Computed values

According to r²SCAN+rVV10, Li2 Ni1 O6 Os1 [No. 146] has a volume of 9.3 A^3/atom.

At the PBE level, Na3Cr4O8 [R3m] shows a volume of 10.6 A^3/atom.